Simulation summary

Calculations on fluorosulfuric acid (HSO₃F) (space group P2₁2₁2₁, no. 19) with r2SCAN+rVV10 yield a ΔH_f of -1.43 eV/atom.
With DFT (r2SCAN), we obtain for Cu₂Pt₃Ti (space group Cmmm, no. 65) a real dielectric function ε_1(633 nm) of 9.8 and an imaginary permittivity ε″ at 633 nm of 28.
Calculations on BaCuGaNi (space group R3m, no. 160) with DFT (r2SCAN) yield a free-carrier plasma frequency of 4.80 eV, an rms Fermi velocity ⟨v_F²⟩^(1/2) of 5.17 ×10⁵ m/s, a λ × ρ_0 of 12.6 ×10⁻¹⁶ Ω m², a lowest plasma frequency ω_p of 2.42 eV, a Drude plasma energy (maximum over directions) of 5.63 eV and a ρλ product along the best axis of 9.60 ×10⁻¹⁶ Ω m².
Calculations on L21 AsCo₂Mn with DFT (r2SCAN) yield an Im ε_inter at ħω = 0.5 eV of 20, an Im ε_inter at ħω = 0.75 eV of 7.2, an Im ε_inter at ħω = 1 eV of 4.5, an Im ε_inter at ħω = 1.25 eV of 4.6, an Im ε_inter at ħω = 1.5 eV of 5.8 and an Im ε_inter at ħω = 2 eV of 9.6.